Relaxed structures from a DFT study of SiH2(NHtBu)2 adsorbed on bare bixbyite In2O3(111)

They can include metastable forms and reference structures, such as a clean host or a free molecule. Learned potentials proposed many of the starting structures, and made any amorphous part.

A slab (C8H22In48N2O72Si), relaxed in r2SCAN+rVV10 with the first 40 atoms held:
153
Lattice="14.3236 0 0 -7.1618 12.4046 0 0 0 32" pbc="T T F"
O -0.072 6.263 5
O 1.769 9.211 5
O -1.705 9.331 5
O 3.417 6.011 5.369
O -3.668 6.436 5.37
O 0.243 12.359 5.369
O 10.505 0.03 5.508
O 8.788 2.981 5.468
O 1.933 3.287 5.507
O 5.347 3.3 5.468
O 7.343 6.12 5.468
O 9.039 9.083 5.508
In -0.003 8.268 5.784
In 6.966 1.944 5.857
In 9.152 5.06 5.857
In 5.36 5.396 5.857
In -1.804 5.543 5.966
In 3.259 8.071 5.965
In -1.462 11.191 5.966
In 10.611 2.016 6.104
In 3.6 2.203 6.105
In 1.517 5.307 6.093
In 7.268 8.181 6.105
In -3.327 8.433 6.094
In 1.802 11.065 6.093
In 0.326 2.225 6.333
In -5.4 11.005 6.333
In 5.066 11.575 6.333
O 1.904 0.682 6.372
O 12.775 1.308 6.37
O 6.798 10.41 6.373
O 5.116 0.781 6.595
O 11.085 4.04 6.595
O 5.277 7.579 6.595
O -0.346 4.232 6.854
O 3.665 9.989 6.854
O -3.326 10.585 6.854
O 1.596 7.308 7.069
O -1.633 7.364 7.07
O 0.03 10.133 7.069
O 5.457 5.036 7.939
O 7.212 2.193 7.952
O 8.824 5.165 7.965
O 10.526 1.825 8.236
O 3.464 2.375 8.234
O 7.496 8.213 8.229
O 1.925 4.873 8.359
O -3.893 8.275 8.377
O 1.975 11.656 8.356
O 0.305 1.996 8.472
O -5.59 11.131 8.472
O 5.286 11.688 8.463
In 5.604 7.138 8.733
In 2.04 0.818 8.829
In 5.343 1.284 8.754
In 12.58 1.368 8.814
In 10.521 4.01 8.78
In 6.852 10.223 8.831
In 7.154 4.133 8.957
In -0.009 4.157 8.97
In -3.572 10.316 8.984
In 3.582 10.352 8.961
In 1.74 6.924 9.119
In 0.3 10.456 9.113
In 8.714 1.144 9.178
In 3.792 4.283 9.162
In 8.97 6.982 9.194
In -2.04 7.4 9.157
O -0.304 6.265 9.544
O 1.886 9.028 9.454
O -1.564 9.508 9.499
O -1.948 3.416 9.598
O 5.181 9.043 9.574
O -3.256 12.367 9.587
O 6.827 0.062 9.714
O 3.825 6.457 9.669
O 10.83 5.882 9.839
O 5.514 3.111 9.977
O 8.85 3.199 9.957
O 7.067 6.067 9.953
O 1.617 0.904 10.882
O 12.726 0.964 10.869
O 7.114 10.578 10.882
O 0.285 4.019 11.087
O -3.83 10.071 11.115
O 3.503 10.723 11.078
O 3.217 4.228 11.292
O 9.099 7.547 11.294
O 9.034 0.704 11.363
O 1.654 6.999 11.431
O -1.822 7.545 11.639
In 2.114 9.135 11.588
In -1.745 9.633 11.635
O 0.372 10.272 11.584
In -0.169 6.036 11.735
In 7.041 0.079 11.843
In -1.531 2.95 11.802
In 3.723 6.282 11.791
In 1.802 2.737 11.949
In 5.342 9.648 11.85
In -3.833 12.229 11.852
In 11.051 0.227 11.978
In 10.586 6.19 11.989
In 7.275 6.354 12.038
In 8.592 9.504 11.98
In 8.917 2.878 12.053
In 5.147 3.209 12.067
In -0.005 0.021 12.171
O 8.84 4.956 12.373
O 3.822 8.272 12.439
O 6.945 2.136 12.478
O 10.897 2.314 12.54
O 5.486 5.291 12.48
O -1.883 11.567 12.453
O 3.651 1.832 12.572
O 6.864 8.34 12.578
O -2.001 5.009 12.655
O 0.062 2.05 12.962
O -5.468 11.354 12.958
O 5.376 11.506 12.961
H 2.764 4.751 13.687
H 0.15 4.181 13.77
N 0.121 5.195 13.924
H 2.013 7.196 13.91
H -3.066 7.585 14.127
Si -1.688 5.667 14.225
N -3.394 6.622 14.161
H 8.278 7.413 14.28
H 8.793 4.947 14.637
H -1.135 7.022 14.587
C 2.365 4.584 14.695
H 2.088 3.527 14.781
C 1.608 6.95 14.894
C 1.164 5.491 14.956
H -4.979 8.636 14.987
H 0.781 7.628 15.103
C 8.914 7.639 15.138
H -2.033 4.71 15.295
C 10.005 6.593 15.339
H 3.175 4.778 15.401
C 9.385 5.212 15.514
H 2.393 7.132 15.63
H 10.152 4.449 15.654
H 8.261 7.698 16.011
H 0.273 4.151 16.423
C 0.635 5.179 16.363
H 8.741 5.212 16.395
H -3.051 7.95 16.484
H -0.184 5.849 16.63
C -3.526 6.973 16.601
H -2.753 6.236 16.822
H 1.431 5.31 17.098
H 10.125 7.024 17.46

A slab (C8H22In48N2O72Si), relaxed in r2SCAN+rVV10 with the first 40 atoms held:
153
Lattice="14.3236 0 0 -7.1618 12.4046 0 0 0 32" pbc="T T F"
O -0.072 6.263 5
O 1.769 9.211 5
O -1.705 9.331 5
O 3.417 6.011 5.369
O -3.668 6.436 5.37
O 0.243 12.359 5.369
O 10.505 0.03 5.508
O 8.788 2.981 5.468
O 1.933 3.287 5.507
O 5.347 3.3 5.468
O 7.343 6.12 5.468
O 9.039 9.083 5.508
In -0.003 8.268 5.784
In 6.966 1.944 5.857
In 9.152 5.06 5.857
In 5.36 5.396 5.857
In -1.804 5.543 5.966
In 3.259 8.071 5.965
In -1.462 11.191 5.966
In 10.611 2.016 6.104
In 3.6 2.203 6.105
In 1.517 5.307 6.093
In 7.268 8.181 6.105
In -3.327 8.433 6.094
In 1.802 11.065 6.093
In 0.326 2.225 6.333
In -5.4 11.005 6.333
In 5.066 11.575 6.333
O 1.904 0.682 6.372
O 12.775 1.308 6.37
O 6.798 10.41 6.373
O 5.116 0.781 6.595
O 11.085 4.04 6.595
O 5.277 7.579 6.595
O -0.346 4.232 6.854
O 3.665 9.989 6.854
O -3.326 10.585 6.854
O 1.596 7.308 7.069
O -1.633 7.364 7.07
O 0.03 10.133 7.069
O 7.213 2.207 7.96
O 5.465 5.054 7.963
O 8.819 5.162 7.982
O 10.515 1.824 8.234
O 3.476 2.386 8.235
O 7.492 8.192 8.242
O 1.939 4.869 8.357
O -3.919 8.281 8.382
O 1.974 11.64 8.359
O 0.314 1.984 8.461
O -5.591 11.136 8.463
O 5.274 11.681 8.462
In 2.05 0.821 8.825
In 5.347 1.294 8.756
In 12.582 1.364 8.812
In 10.531 4.01 8.786
In 5.606 7.125 8.761
In 6.85 10.219 8.817
In 0.011 4.13 8.962
In 7.163 4.142 8.997
In -3.584 10.328 8.972
In 3.575 10.335 8.964
In 1.738 6.909 9.111
In -2.059 7.426 9.121
In 0.302 10.45 9.111
In 8.712 1.141 9.166
In 3.795 4.283 9.191
In 8.966 6.975 9.248
O -0.312 6.278 9.475
O 1.87 8.995 9.482
O -1.571 9.522 9.482
O -1.928 3.407 9.561
O 5.177 9.035 9.57
O -3.246 12.371 9.581
O 6.825 0.057 9.701
O 3.797 6.46 9.709
O 10.838 5.896 9.82
O 5.516 3.118 9.998
O 8.865 3.203 9.996
O 7.079 6.072 10.038
O 1.643 0.912 10.873
O 12.744 0.964 10.857
O 7.124 10.588 10.851
O 0.366 4.022 11.065
O -3.845 10.076 11.091
O 3.486 10.691 11.081
O 9.04 0.646 11.331
O 3.232 4.223 11.338
O 9.141 7.478 11.389
In -0.307 6.015 11.603
O 1.544 6.958 11.575
O -1.851 7.609 11.611
In 2.082 9.103 11.614
In -1.768 9.679 11.612
O 0.355 10.269 11.582
In 7.034 0.063 11.828
In -1.509 2.962 11.826
In 3.676 6.259 11.838
In 5.327 9.651 11.83
In -3.84 12.247 11.852
In 11.082 0.192 11.96
In 1.812 2.726 11.979
In -3.538 6.237 11.984
In 8.598 9.512 11.967
In 8.965 2.736 12.066
In 5.168 3.223 12.099
In 7.25 6.43 12.15
In 0.004 0.016 12.152
O -1.9 4.963 12.426
O 3.797 8.251 12.438
O 6.957 2.102 12.472
O 8.85 4.824 12.488
O 5.472 5.308 12.511
O -1.897 11.581 12.46
O 3.673 1.837 12.595
O 10.925 2.226 12.554
O 6.856 8.431 12.576
O 0.075 2.017 12.944
O -5.461 11.363 12.946
O 5.392 11.483 12.948
H -3.889 8.815 13.626
H 8.055 6.425 13.991
Si 8.922 5.055 14.192
H -1.757 7.737 14.248
N 10.434 6.138 14.273
H 9.754 3.818 14.445
H 8.894 8.397 14.446
H -3.121 5.491 14.455
C -4.358 8.559 14.585
H 8.155 1.917 14.879
H 5.79 2.601 14.879
N 7.613 4.595 15.215
C -3.678 7.321 15.161
C -2.173 7.574 15.247
H -4.23 9.422 15.239
H 6.867 5.277 15.266
H -1.658 6.719 15.694
C 8.24 2.277 15.908
C 5.878 3.038 15.877
H -1.966 8.455 15.858
H 5.194 3.888 15.954
H 9.285 2.506 16.112
C 7.325 3.477 16.13
H 9.01 6.865 16.515
H 7.927 1.471 16.575
H 5.564 2.284 16.603
C 10.088 7.027 16.556
H 10.553 6.129 16.971
H -4.037 7.86 17.232
C 7.469 3.963 17.578
H 8.496 4.281 17.767
H 6.809 4.814 17.764
H 7.214 3.172 18.287

A slab (C8H22In48N2O72Si), relaxed in r2SCAN+rVV10 with the first 40 atoms held:
153
Lattice="14.3236 0 0 -7.1618 12.4046 0 0 0 32" pbc="T T F"
O -0.072 6.263 5
O 1.769 9.211 5
O -1.705 9.331 5
O 3.417 6.011 5.369
O -3.668 6.436 5.37
O 0.243 12.359 5.369
O 10.505 0.03 5.508
O 8.788 2.981 5.468
O 1.933 3.287 5.507
O 5.347 3.3 5.468
O 7.343 6.12 5.468
O 9.039 9.083 5.508
In -0.003 8.268 5.784
In 6.966 1.944 5.857
In 9.152 5.06 5.857
In 5.36 5.396 5.857
In -1.804 5.543 5.966
In 3.259 8.071 5.965
In -1.462 11.191 5.966
In 10.611 2.016 6.104
In 3.6 2.203 6.105
In 1.517 5.307 6.093
In 7.268 8.181 6.105
In -3.327 8.433 6.094
In 1.802 11.065 6.093
In 0.326 2.225 6.333
In -5.4 11.005 6.333
In 5.066 11.575 6.333
O 1.904 0.682 6.372
O 12.775 1.308 6.37
O 6.798 10.41 6.373
O 5.116 0.781 6.595
O 11.085 4.04 6.595
O 5.277 7.579 6.595
O -0.346 4.232 6.854
O 3.665 9.989 6.854
O -3.326 10.585 6.854
O 1.596 7.308 7.069
O -1.633 7.364 7.07
O 0.03 10.133 7.069
O 7.224 2.182 7.965
O 5.464 5.044 7.954
O 8.8 5.154 7.951
O 10.517 1.812 8.234
O 3.478 2.385 8.229
O 7.498 8.204 8.233
O 1.934 4.869 8.357
O -3.889 8.305 8.38
O 1.98 11.645 8.366
O 0.303 1.984 8.463
O -5.6 11.132 8.466
O 5.268 11.675 8.47
In 10.532 3.985 8.747
In 5.613 7.124 8.748
In 2.042 0.825 8.801
In 5.362 1.278 8.766
In 12.578 1.354 8.837
In 6.846 10.219 8.827
In 0.003 4.13 8.966
In 7.164 4.131 8.974
In -3.57 10.336 8.982
In 3.562 10.331 8.994
In 1.735 6.918 9.125
In -2.032 7.456 9.139
In 0.282 10.496 9.08
In 8.725 1.148 9.212
In 3.795 4.279 9.17
In 8.98 6.978 9.187
O -0.308 6.265 9.46
O -3.266 12.378 9.536
O -1.93 3.394 9.58
O 1.79 9.033 9.565
O 5.173 9.028 9.573
O -1.524 9.561 9.6
O 10.844 5.872 9.689
O 3.81 6.464 9.684
O 6.859 0.06 9.767
O 5.521 3.102 9.986
O 8.873 3.234 9.99
O 7.102 6.069 9.988
O 1.616 0.922 10.856
O 12.713 0.944 10.886
O 7.12 10.537 10.879
O 0.348 4.027 11.085
O -3.884 10.076 11.084
O 3.488 10.651 11.122
O 9.056 0.722 11.35
O 3.252 4.219 11.321
O 9.203 7.481 11.339
O 1.59 6.899 11.499
O -1.929 7.534 11.478
In -0.314 6.033 11.594
In 2.139 9.016 11.691
In -1.888 9.63 11.746
In -1.518 2.956 11.85
In 10.733 6.048 11.815
In 3.749 6.224 11.812
In -3.88 12.278 11.801
In 7.059 0.189 11.945
In 5.366 9.601 11.861
In 11.044 0.184 12
In 1.798 2.737 11.982
In 8.61 9.479 11.986
O 0.47 10.315 12.023
In 8.994 2.901 12.091
In 5.164 3.214 12.085
In 7.372 6.327 12.087
In 14.314 0.001 12.16
O -1.939 11.695 12.233
O -1.917 4.976 12.444
O 7.001 2.241 12.517
O 8.998 4.986 12.502
O 5.555 5.283 12.48
O 3.884 8.181 12.462
O 3.645 1.86 12.602
O 10.922 2.267 12.586
O 6.931 8.314 12.606
O 0.069 2.003 12.949
O -5.462 11.353 12.946
O 5.397 11.453 12.96
H 0.899 8.659 13.566
H -3.537 8.197 13.732
Si 0.422 10.15 13.75
H 0.113 11.72 13.851
H -1.369 6.969 13.986
N -1.331 9.719 14.025
H -1.815 10.614 14.123
H 9.22 0.529 14.188
H 3.685 12.198 14.456
C -3.405 8.656 14.721
H -3.9 9.633 14.714
C 9.933 0.166 14.933
N 1.717 10.336 14.874
C -1.247 7.419 14.973
C -1.911 8.787 15.035
H 2.25 9.493 15.039
H -0.184 7.479 15.207
H -3.906 8.02 15.452
H 10.219 1.018 15.553
H -1.72 6.749 15.693
C 2.152 11.441 15.759
H 0.19 12.369 15.956
H 4.067 10.492 16.114
C -1.734 9.381 16.433
H -2.18 10.377 16.495
C 0.989 11.987 16.591
H -0.674 9.462 16.674
C 3.223 10.877 16.691
H 8.498 0.4 17.226
H -2.211 8.746 17.182
H 0.58 11.208 17.236
H 2.813 10.071 17.304
H 3.598 11.656 17.357

A slab (C8H22In48N2O72Si), relaxed in r2SCAN+rVV10 with the first 40 atoms held:
153
Lattice="14.3236 0 0 -7.1618 12.4046 0 0 0 32" pbc="T T F"
O -0.072 6.263 5
O 1.769 9.211 5
O -1.705 9.331 5
O 3.417 6.011 5.369
O -3.668 6.436 5.37
O 0.243 12.359 5.369
O 10.505 0.03 5.508
O 8.788 2.981 5.468
O 1.933 3.287 5.507
O 5.347 3.3 5.468
O 7.343 6.12 5.468
O 9.039 9.083 5.508
In -0.003 8.268 5.784
In 6.966 1.944 5.857
In 9.152 5.06 5.857
In 5.36 5.396 5.857
In -1.804 5.543 5.966
In 3.259 8.071 5.965
In -1.462 11.191 5.966
In 10.611 2.016 6.104
In 3.6 2.203 6.105
In 1.517 5.307 6.093
In 7.268 8.181 6.105
In -3.327 8.433 6.094
In 1.802 11.065 6.093
In 0.326 2.225 6.333
In -5.4 11.005 6.333
In 5.066 11.575 6.333
O 1.904 0.682 6.372
O 12.775 1.308 6.37
O 6.798 10.41 6.373
O 5.116 0.781 6.595
O 11.085 4.04 6.595
O 5.277 7.579 6.595
O -0.346 4.232 6.854
O 3.665 9.989 6.854
O -3.326 10.585 6.854
O 1.596 7.308 7.069
O -1.633 7.364 7.07
O 0.03 10.133 7.069
O 7.209 2.215 7.944
O 5.457 5.042 7.946
O 8.813 5.165 7.951
O 10.527 1.812 8.24
O 3.457 2.385 8.227
O 7.501 8.202 8.229
O 1.916 4.878 8.373
O -3.91 8.296 8.368
O 1.972 11.645 8.35
O 0.295 1.978 8.479
O -5.598 11.135 8.473
O 5.287 11.68 8.467
In 5.335 1.293 8.743
In 5.608 7.11 8.736
In 2.041 0.824 8.817
In 10.534 3.982 8.755
In 6.854 10.22 8.801
In 12.578 1.333 8.876
In -0.002 4.14 8.979
In 7.155 4.143 8.958
In -3.575 10.335 8.972
In 3.561 10.332 8.975
In 8.693 1.151 9.145
In 1.742 6.948 9.138
In -2.042 7.444 9.121
In 0.32 10.441 9.137
In 3.781 4.28 9.168
In 8.982 6.973 9.185
O -0.304 6.283 9.499
O 5.202 9.024 9.524
O -1.58 9.533 9.471
O -1.926 3.364 9.606
O 1.901 9.008 9.568
O -3.268 12.381 9.582
O 6.797 0.067 9.666
O 10.871 5.867 9.71
O 3.803 6.436 9.675
O 5.502 3.114 9.975
O 8.85 3.249 9.956
O 7.099 6.075 9.98
O 1.617 0.904 10.869
O 7.094 10.563 10.892
O 12.69 0.867 10.967
O 0.334 4.036 11.111
O -3.845 10.105 11.101
O 3.575 10.718 11.062
O 8.976 0.744 11.261
O 3.221 4.204 11.327
O 9.225 7.488 11.325
O 0.342 10.33 11.492
In -0.307 6.073 11.64
O 1.554 6.997 11.629
O -1.906 7.602 11.578
In -1.753 9.681 11.607
In 5.394 9.495 11.722
In 7.017 0.103 11.794
In -1.533 2.984 11.85
In 10.733 6.069 11.84
In 3.695 6.214 11.802
In 2.141 9.21 11.8
In -3.844 12.243 11.85
In 10.922 0.234 11.988
In 1.784 2.723 11.979
In 8.907 2.908 12.047
In 8.634 9.474 11.976
In 0.013 0.002 12.116
In 5.148 3.2 12.076
In 7.351 6.309 12.081
O 3.922 8.166 12.301
O 6.949 2.15 12.479
O 10.869 2.354 12.461
O -1.915 5.01 12.464
O 8.971 4.988 12.485
O 5.531 5.263 12.464
O -1.9 11.598 12.457
O 3.637 1.831 12.59
O 6.962 8.3 12.572
O 0.04 1.976 12.942
O -5.497 11.348 12.944
O 5.263 11.183 13.128
H 0.276 8.442 13.634
H 3.213 12.2 13.713
N 2.454 10.06 14.013
H 1.807 10.848 13.983
H 2.312 7.211 14.072
Si 4.153 10.9 14.392
H 12.111 1.77 14.563
C 0.363 8.914 14.621
H -0.173 9.869 14.597
H 9.644 1.389 14.8
H 4.766 9.645 14.929
C 2.528 7.744 15.001
C 1.834 9.105 15.01
H 3.607 7.843 15.101
H -0.135 8.261 15.339
C 12.196 1.763 15.65
H 2.146 7.146 15.831
N 4.251 11.828 15.833
C 9.75 1.281 15.879
H 13.208 1.447 15.909
H 12.047 2.789 15.999
H 8.996 0.58 16.242
C 11.16 0.814 16.257
H 9.555 2.258 16.328
C 1.874 9.681 16.429
H 1.432 10.678 16.461
H 4.837 11.357 16.511
H 2.897 9.759 16.793
H 1.311 9.031 17.102
C 11.276 0.836 17.782
H 12.272 0.514 18.096
H 10.537 0.169 18.233
H 11.114 1.844 18.168

A slab (C8H22In48N2O72Si), relaxed in r2SCAN+rVV10 with the first 40 atoms held:
153
Lattice="14.3236 0 0 -7.1618 12.4046 0 0 0 32" pbc="T T F"
O -0.072 6.263 5
O 1.769 9.211 5
O -1.705 9.331 5
O 3.417 6.011 5.369
O -3.668 6.436 5.37
O 0.243 12.359 5.369
O 10.505 0.03 5.508
O 8.788 2.981 5.468
O 1.933 3.287 5.507
O 5.347 3.3 5.468
O 7.343 6.12 5.468
O 9.039 9.083 5.508
In -0.003 8.268 5.784
In 6.966 1.944 5.857
In 9.152 5.06 5.857
In 5.36 5.396 5.857
In -1.804 5.543 5.966
In 3.259 8.071 5.965
In -1.462 11.191 5.966
In 10.611 2.016 6.104
In 3.6 2.203 6.105
In 1.517 5.307 6.093
In 7.268 8.181 6.105
In -3.327 8.433 6.094
In 1.802 11.065 6.093
In 0.326 2.225 6.333
In -5.4 11.005 6.333
In 5.066 11.575 6.333
O 1.904 0.682 6.372
O 12.775 1.308 6.37
O 6.798 10.41 6.373
O 5.116 0.781 6.595
O 11.085 4.04 6.595
O 5.277 7.579 6.595
O -0.346 4.232 6.854
O 3.665 9.989 6.854
O -3.326 10.585 6.854
O 1.596 7.308 7.069
O -1.633 7.364 7.07
O 0.03 10.133 7.069
O 7.217 2.194 7.955
O 5.455 5.044 7.951
O 8.801 5.15 7.954
O 10.52 1.817 8.234
O 3.469 2.38 8.233
O 7.49 8.204 8.234
O 1.927 4.867 8.365
O -3.909 8.294 8.373
O 1.978 11.651 8.363
O 0.311 1.993 8.473
O -5.596 11.135 8.47
O 5.286 11.68 8.467
In 5.602 7.128 8.744
In 2.043 0.821 8.826
In 5.346 1.286 8.752
In 12.584 1.361 8.822
In 10.528 3.994 8.758
In 6.852 10.217 8.833
In -0.004 4.149 8.985
In 7.158 4.13 8.963
In -3.579 10.331 8.977
In 3.582 10.344 8.964
In 1.718 6.91 9.126
In -2.046 7.427 9.135
In 0.301 10.461 9.111
In 8.716 1.145 9.184
In 3.79 4.281 9.174
In 8.972 6.975 9.188
O -0.319 6.262 9.512
O 1.878 9.014 9.452
O -1.568 9.542 9.483
O -1.933 3.396 9.577
O 5.179 9.031 9.584
O -3.256 12.376 9.582
O 6.828 0.066 9.711
O 10.823 5.877 9.73
O 3.808 6.458 9.687
O 5.516 3.11 9.981
O 8.861 3.211 9.98
O 7.088 6.066 9.976
O 1.62 0.892 10.88
O 12.711 0.956 10.878
O 7.121 10.546 10.887
O 0.337 4.048 11.119
O -3.842 10.088 11.105
O 3.499 10.691 11.087
O 3.237 4.218 11.318
O 9.169 7.501 11.34
O 9.035 0.688 11.35
O 1.575 6.978 11.482
O -1.917 7.566 11.499
In 2.102 9.11 11.575
In -1.768 9.659 11.621
O 0.36 10.258 11.596
In -0.324 6.048 11.702
In 7.045 0.088 11.837
In -1.542 2.955 11.824
In 3.706 6.259 11.804
In 10.706 6.121 11.877
In 5.347 9.609 11.857
In -3.843 12.237 11.854
In 11.05 0.198 11.988
In 1.791 2.718 11.961
In 8.612 9.484 11.986
In 8.95 2.872 12.074
In 5.154 3.207 12.074
In 7.327 6.328 12.065
In 14.312 -0.001 12.167
O -1.99 4.939 12.433
O -1.887 11.598 12.439
O 6.965 2.151 12.484
O 8.942 4.971 12.458
O 5.51 5.291 12.486
O 3.8 8.242 12.466
O 3.647 1.837 12.593
O 10.885 2.249 12.605
O 6.895 8.316 12.589
O 0.053 2.009 12.951
O -5.468 11.341 12.964
O 5.378 11.463 12.961
H 1.698 4.951 13.39
H 0.683 7.497 13.803
H -1.511 8.924 13.773
N -0.02 6.824 14.111
H 8.924 7.443 14.094
H 2.652 6.201 14.235
H -2.593 5.752 14.277
C 1.943 5.374 14.368
H -0.535 4.159 14.474
H 9.425 5.01 14.595
N -2.848 6.698 14.567
Si -1.455 7.708 14.645
H 2.432 4.604 14.966
H -4.564 8.737 14.974
C 0.678 5.872 15.062
C 9.317 7.739 15.07
C -0.234 4.693 15.376
C 9.747 5.32 15.592
C 10.347 6.721 15.555
H 8.472 7.816 15.756
H -1.13 5.016 15.91
H 0.296 3.987 16.017
H 10.478 4.599 15.969
H -1.268 8.28 15.994
H 1.682 7.478 16.134
H 8.881 5.303 16.257
C 1.09 6.586 16.351
H 0.224 6.881 16.944
H 1.699 5.917 16.961
C -3.529 7.102 16.97
H -3.204 8.14 17.04
H -2.716 6.458 17.313
H 9.953 6.975 17.652

A slab (C8H22In48N2O72Si), relaxed in r2SCAN+rVV10 with the first 40 atoms held:
153
Lattice="14.3236 0 0 -7.1618 12.4046 0 0 0 32" pbc="T T F"
O -0.072 6.263 5
O 1.769 9.211 5
O -1.705 9.331 5
O 3.417 6.011 5.369
O -3.668 6.436 5.37
O 0.243 12.359 5.369
O 10.505 0.03 5.508
O 8.788 2.981 5.468
O 1.933 3.287 5.507
O 5.347 3.3 5.468
O 7.343 6.12 5.468
O 9.039 9.083 5.508
In -0.003 8.268 5.784
In 6.966 1.944 5.857
In 9.152 5.06 5.857
In 5.36 5.396 5.857
In -1.804 5.543 5.966
In 3.259 8.071 5.965
In -1.462 11.191 5.966
In 10.611 2.016 6.104
In 3.6 2.203 6.105
In 1.517 5.307 6.093
In 7.268 8.181 6.105
In -3.327 8.433 6.094
In 1.802 11.065 6.093
In 0.326 2.225 6.333
In -5.4 11.005 6.333
In 5.066 11.575 6.333
O 1.904 0.682 6.372
O 12.775 1.308 6.37
O 6.798 10.41 6.373
O 5.116 0.781 6.595
O 11.085 4.04 6.595
O 5.277 7.579 6.595
O -0.346 4.232 6.854
O 3.665 9.989 6.854
O -3.326 10.585 6.854
O 1.596 7.308 7.069
O -1.633 7.364 7.07
O 0.03 10.133 7.069
O 7.23 2.193 7.965
O 5.461 5.047 7.963
O 8.803 5.157 7.961
O 10.514 1.822 8.241
O 7.492 8.203 8.239
O 3.47 2.379 8.251
O 1.924 4.863 8.406
O -3.913 8.305 8.401
O 1.972 11.64 8.384
O 0.305 1.99 8.496
O -5.593 11.163 8.491
O 5.283 11.675 8.487
In 5.362 1.289 8.738
In 10.516 3.999 8.736
In 5.606 7.127 8.744
In 2.037 0.845 8.833
In 12.566 1.368 8.761
In 6.851 10.208 8.777
In 0.008 4.134 8.983
In 7.166 4.132 8.971
In -3.587 10.338 8.978
In 3.566 10.325 8.972
In 1.736 6.916 9.116
In -2.044 7.432 9.116
In 0.288 10.456 9.114
In 8.712 1.143 9.191
In 3.811 4.288 9.17
In 8.972 6.962 9.175
O -0.312 6.253 9.536
O 1.854 8.997 9.513
O -1.596 9.535 9.537
O -1.937 3.415 9.569
O 5.199 9.039 9.609
O -3.271 12.397 9.607
O 6.81 0.055 9.741
O 10.862 5.875 9.731
O 3.805 6.476 9.707
O 5.53 3.101 9.992
O 8.874 3.227 10.005
O 7.095 6.069 9.999
O 12.7 1.003 10.848
O 7.198 10.518 10.858
O 1.614 0.949 10.991
O 3.495 10.67 11.106
O 0.298 3.933 11.198
O -3.893 10.178 11.174
O 9.049 0.698 11.344
O 3.296 4.245 11.328
O 9.205 7.46 11.329
O 1.562 6.936 11.607
O -1.922 7.579 11.65
In 2.074 9.092 11.648
O 0.352 10.265 11.65
In -1.666 3.017 11.74
In -0.324 6.049 11.665
In -1.761 9.656 11.672
In 3.739 6.278 11.826
In 5.345 9.568 11.828
In -3.728 12.316 11.776
In 7.075 0.066 11.87
In 10.728 6.065 11.862
In 8.627 9.395 11.927
In 7.085 12.37 11.918
In 11.032 0.179 11.964
In 1.895 2.842 12.027
In 8.953 2.876 12.101
In 5.237 3.222 12.079
In 7.367 6.306 12.094
O 6.994 2.128 12.537
O -1.929 4.974 12.497
O 8.991 4.97 12.526
O 5.548 5.3 12.512
O 3.813 8.247 12.489
O -1.882 11.587 12.502
O 3.712 1.838 12.624
O 10.897 2.229 12.625
O 6.935 8.326 12.617
O 5.431 11.455 12.895
O -5.511 11.383 13.045
O -0.18 1.842 13.102
H 1.544 5.682 13.827
H -5.646 11.537 13.991
H 3.847 4.738 14.158
H 2.571 2.396 14.484
N 1.769 3.032 14.46
Si 0.232 2.155 14.642
C 1.255 5.405 14.846
H 12.362 0.162 14.903
H 0.185 5.181 14.857
H 6.778 10.66 14.936
H -0.765 3.07 15.23
C 3.568 4.524 15.191
C 2.083 4.217 15.326
H 4.177 3.681 15.529
H 1.429 6.275 15.483
N 0.573 0.76 15.578
H 3.837 5.398 15.787
C 12.521 0.278 15.978
H 1.496 0.74 15.994
C 7.04 10.842 15.981
H 8.088 10.574 16.15
H 12.282 1.299 16.283
C 6.792 12.308 16.342
H 4.667 12.009 16.486
H 6.426 10.181 16.598
C 1.772 3.91 16.795
H 0.709 3.716 16.95
H 2.336 3.038 17.135
H 2.054 4.758 17.421
C 14.195 0.126 17.835
H -0.296 1.172 18.099
H -6.263 12.268 18.106
H 6.363 11.91 18.433
